Calculated properties

α-cristobalite SiO2(101) with 4.9 single silanols per nm², band of the bend of OH bonded to Si (mixed with the motion of the slab's own bonds; Si-O stretch of OH bonded to Si; 2 modes per cell) at the reacting site before the step O-H* + GaMe3 → O-GaMe2* + CH4, 1.6 nm² cell
functional: PBEsol
remark: not checked against measurements
absolute IR intensity A per cell (E-field perpendicular to the surface): 11 km/mol

dissociation of adsorbed CFC(O)O into adsorbed CC(O)O and F on Ir(111)
functional: harmonic transition-state theory on RPBE//rev-vdW-DF2
log10 of the forward rate constant in s⁻¹ at 200 °C: 7.1
log10 of the forward rate constant in s⁻¹ at 300 °C: 8.2
log10 of the forward rate constant in s⁻¹ at 400 °C: 8.9
log10(k_rev/s⁻¹) at 300 °C, per site at unit coverages: 6.6

orthorhombic Ca1 Ge2 Pt1 in Immm, r2SCAN structure, axes a < b < c
functional: PBEsol + Boltzmann transport with a constant mean free path
remark: the same calculation in r2SCAN missed its lab check; a component's sign depends on the scattering that is assumed; so anisotropic that a polycrystal's value can lie far from the mean
ordinary RH (B ∥ a, B → 0, 295 K): -3.27 ×10⁻¹⁰ m³/C
ordinary low-field Hall coefficient RH for B ∥ b at 295 K (negative for electrons): 2.22 ×10⁻¹⁰ m³/C
low-field ordinary Hall coeff. (295 K, B ∥ c, n-type negative): -0.986 ×10⁻¹⁰ m³/C
low-field ordinary Hall constant at 295 K, averaged over field directions (positive if hole-like): -0.678 ×10⁻¹⁰ m³/C

m-HfO2, Sn-for-Hf substitution, charge +1, spin 1/2, about C1 symmetry, nucleus: Hf with 7 O at 2.03 to 2.21 Å, 2.17 Å from the atom with the most spin
functional: HSE06
remark: the isotropic part lacks core polarization
¹⁷⁷Hf HFC principal value Aii (lowest in magnitude): -15.3 MHz
¹⁷⁷Hf principal hyperfine coupling constant (middle by magnitude): -16.4 MHz
principal component of A(¹⁷⁷Hf) with the largest absolute value: -17.9 MHz

Lu-doped monoclinic ZrO2 (P21/c) with Lu on 6.25% of cation sites and charge-compensating vacancies on 1.56% of O sites, stress-free, one quasi-random Zr30Lu2O63 cell
functional: r2SCAN+rVV10
mean BEC of Lu: 3.82 e
mean BEC of Zr: 5.27 e
mean BEC of O: -2.63 e

gas-phase dissociative electron attachment e⁻ + AlH(NHtBu) → Al(NHtBu) + H⁻
functional: B2GP-PLYP-D3(BJ)//ωB97X-D3(BJ)
remark: not checked against measurements
thermochemical onset at 0 K: 1.24 eV

SiBCN (amorphous, 8 at% H, model formula Si28B24N54C8H10), one CH4 molecule, at one cell's bottleneck, in a ring of 3 Si, 4 B, 1 C and 6 N atoms, centred 1.37 Å from the nearest atom of the undisturbed glass, closest contact H to H 1.90 Å, at the transition state
functional: r2SCAN+rVV10
remark: the glass is a bond-switching model; for the intact gas, which may also react with the glass
harmonic vibrational frequency of the guest's highest mode with the glass atoms frozen: 3240 cm⁻¹
harmonic wavenumber ν̃ of the 2nd highest guest mode in a rigid glass matrix: 3200 cm⁻¹
3rd highest harmonic eigenfrequency of the guest with the glass immobilised: 3170 cm⁻¹
harmonic vibrational frequency of the guest's 4th highest mode with the glass atoms frozen: 3050 cm⁻¹
harmonic vibrational frequency of the guest's 5th highest mode with the glass atoms frozen: 1580 cm⁻¹
harmonic vibrational frequency of the guest's 6th highest mode with the glass atoms frozen: 1570 cm⁻¹

gas-phase ligand exchange NiCp2 + AlH3 → NiHCp + AlH2Cp
functional: r2SCAN-D4//ωB97X-D3(BJ)
remark: not checked against measurements
enthalpy of the transition state at 298 K relative to the separated reactants for step 1 of 2 on the triplet pathway: -7.8 kJ/mol

non-resonant production of the In⁺/O⁻ ion pair by electron impact on gaseous InO
functional: PBE0-D3(BJ)//ωB97X-D3(BJ)
remark: not checked against measurements
thermochemical onset at 0 K: 7.75 eV

initially bare amorphous InGaZnO4, after adsorbing 6.9 H per nm², 1.16 nm² cell
functional: r2SCAN+rVV10
remark: a rebuilt layer, which a real surface needn't reach; one patch of a glass that a learned potential made
back bonds broken per computational cell: 8

gas-phase dissociation RuMeCl2⁻ → RuCl2 + CH3⁻
functional: ωB97M-V//ωB97X-D3(BJ)
remark: not checked against measurements
dissociation energy at 0 K: 4.44 eV

the gas-phase dissociative electron attachment e⁻ + SiH3Br → SiH3⁻ + Br
functional: B2GP-PLYP-D3(BJ)//ωB97X-D3(BJ)
remark: not checked against measurements
thermochemical onset at 0 K: 2.62 eV

isolated Li atom on defective free-standing ML 1H-MoSe2 (one V_Se, upper Se sublayer)
functional: RPBE on r2SCAN+rVV10 geometries
remark: the same calculation in r2SCAN+rVV10 missed its lab check; the top is a crossing of two electronic states
energy of the transition state for crossing the sheet, with the free atom as zero: 1.59 eV
energy relative to an adatom on the pristine sheet at the transition state for passing through: 2.67 eV

adsorbed gold cluster of 4 atoms on clean MgO(100), lowest form found, unreacted with the surface
functional: r2SCAN+rVV10
remark: this method missed its lab check; the program warned about an electronic state
detachment energy of one atom to an isolated adatom: 1.93 eV

amorphous Al2O3 with 7.2 OH/nm², reaction Mo(cht)(CO)3 → Mo(cht)(CO)2* + CO (Mo(cht)(CO)3 = tricarbonyl(cycloheptatriene)molybdenum) at a full inhibitor layer of ethanol (bound by EtOH + OH* → C2H5O* + H2O; 5.4 per nm²), less one molecule per cell,, 1.11 nm² cell
functional: rev-vdW-DF2//r2SCAN+rVV10
remark: not checked against measurements; a spectator ligand has slipped on or left its metal; one patch of a glass that a learned potential made; the separated products may be too high; the slab has a lower form
E(separated products) − E(separated reactants): 1.86 eV

amorphous Ta2O5 with 4.7 OH/nm², reaction [C5H13O2Si]* + Ru(tmm)(CO)3 → [C5H13O2Si]Ru(tmm)(CO)2* + CO (Ru(tmm)(CO)3 = tricarbonyl(trimethylenemethane)ruthenium) at a full inhibitor layer of trimethoxy(propyl)silane (bound by Si(nPr)(OMe)3 + H* → SiC5H13O2* + CH4O; 1.6 per nm²), 1.27 nm² cell, gas at 10 Pa
functional: transition-state theory on r2SCAN+rVV10
remark: not checked against measurements; an unconfirmed saddle; one patch of a glass that a learned potential made; the slab has a lower form; with estimated vibrations
base-10 logarithm of the per-site net rate in s⁻¹ at 150 °C, assuming no competing reactions: -15.5
base-10 logarithm of the per-site net rate in s⁻¹ at 250 °C, assuming no competing reactions: -12.6
base-10 logarithm of the per-site net rate in s⁻¹ at 350 °C, assuming no competing reactions: -10.7